Calculated properties

hexagonal La2O3 in P-3m1, K_La defect / HSE06 (remark: this charge state isn't settled) / nearest-neighbor K-O distance (charge state -2) 2.56 angstrom / Δr(K) from the lattice site, q = -2 0.07 angstrom
amorphous Ga-Zn mixed oxide with a molar Ga-to-Zn ratio of 2:1, O atom (bonded to 2 Ga and 1 Zn; 2.79 Å from the defect) at interstitial H (charge -1; as H on metal; nearest metals Ga at 1.6 Å, Zn at 2.1 Å, Zn at 2.8 Å, Ga at 2.9 Å and Zn at 3.5 Å) / r2SCAN (remark: such values missed their lab check; a learned potential made the glass; usually not the lowest form at this charge; includes a lasting rearrangement of the glass) / ¹⁷O quadrupole coupling constant (C_Q) 4.77 MHz / η_Q 0.31
AbA–BcB stacking of bilayer MoSSe with its Se-Mo-S sheets in Se-to-Se contact, out-of-plane pressure of 4 GPa, stacking labeled bottom to top, anions in uppercase / rev-vdW-DF2 (remark: not checked against measurements) / potential step ΔV (upper minus lower vacuum) -79.6 mV / rigid-layer shear (C) mode frequency 29.8 cm-1 / interlayer breathing mode frequency in the rigid-layer approximation 51.3 cm-1 / splitting between the two highest valence bands at K 100 meV / difference in mean electrostatic potential at the atomic sites (upper layer minus lower) -73.5 mV
amorphous phase of In-Ga-Zn-O with 2:1:3 cation stoichiometry, Zn atom (bonded to 3 O; 3.43 Å from the defect) at an O vacancy holding one H (charge +1; as H on metal; the missing O was bonded to 1 Ga and 2 Zn; nearest metals Ga at 1.8 Å, Zn at 1.9 Å, Zn at 2.1 Å, Zn at 2.9 Å and Ga at 3.3 Å) / r2SCAN (remark: such values missed their lab check; a learned potential made the glass) / ⁶⁷Zn C_Q 51.1 MHz / η_Q 0.09